Simulation summary

ωB97X-D3(BJ) predicts that gaseous ScH(NEtMe)2 (name: bis(ethylmethylamido)hydridoscandium) has a Hirshfeld charge on the Sc atom of 0.62 e, a Hirshfeld charge on the lone H on the central Sc of -0.26 e, a least positive Hirshfeld charge on one ethylmethylamido ligand of -0.19 e and a most positive Hirshfeld charge on one ethylmethylamido ligand of -0.17 e.

ωB97X-D3(BJ) predicts that gaseous ScCl2(NHtBu)⁺ (doublet, rearranged, cation of: (tert-butylamido)dichloroscandium) has a Hirshfeld charge on the Sc atom of 0.69 e, a Hirshfeld charge on each Cl atom of -0.17 e, a Hirshfeld spin population on the Sc atom of 0.03 and a Hirshfeld spin population on each Cl atom of 0.01.